Calculated properties

Q: What does r2SCAN meta-GGA give for Ca2AuZn4Si3 in P-4m2?
A: The real part of the dielectric constant at a wavelength of 633 nm is 5.2 and the imaginary dielectric function ε2(633 nm) is 15.